Simulation summary

With DFT (r2SCAN), we obtain for Ga₃Cu₂Mg₄ (No. 12) an E_form of -0.1 eV per atom.
With DFT (r2SCAN), we obtain for Ti₅NaSe₈ (No. 12) a Ti 3d PDOS per atom integrated over occupied states of 2.8, an occupied Ti 3d band centre relative to EF of -2.65 eV, a Se 4p PDOS per atom integrated over occupied states of 4.6 and an occupied Se 4p band centre relative to EF of -3.76 eV.
With DFT (r2SCAN), we obtain for Sn₂Al₃PdMg₃ (No. 189) a ratio of absorption cross-section to particle volume for a small sphere suspended in water at wavelengths of 400 to 700 nm of 9.7 μm²/μm³ and a ratio of absorption cross-section to particle volume for a small sphere suspended in water at wavelengths of 700 to 1350 nm of 2.3 μm²/μm³.
With DFT (r2SCAN), we obtain for ZnPd₃Zr₂ (No. 99) a bulk modulus K of 150 GPa.
With DFT (r2SCAN), we obtain for BaLa₂TeO₈ (No. 2) an abs(CQ) for La of 48.8 MHz, a highest pure quadrupole resonance frequency of lanthanum of 10.3 MHz, an electric field gradient Vzz at Te of -7.40 ×10²¹ V/m² and a Te-site field-gradient asymmetry parameter of 0.44.
Calculations on Ni₄Mg₃Sc (No. 123) with DFT (r2SCAN) yield a reflectance dip wavelength of 440 nm and a reflectance R(λ_dip) of 39 %.
Calculations on Mo₂Ta₃B₆ (No. 65) with DFT (r2SCAN) yield an electric field gradient Vzz at Mo of 4.42 ×10²¹ V/m², a Mo-site field-gradient asymmetry parameter of 0.17, an abs(CQ) for Mo of 2.35 MHz and a highest pure quadrupole resonance frequency of molybdenum of 0.702 MHz.
With DFT (r2SCAN), we obtain for strontium trisulfide (SrS₃) (No. 113) a Pugh ratio (K/G) of 1.67, a longitudinal wave velocity of 4.77 km s⁻¹, a shear-wave speed cs of 2.75 km s⁻¹, an average sound velocity of 3.06 km s⁻¹, a Debye temperature of 322 K and a minimum lattice contribution to the thermal conductivity of 0.72 W/mK.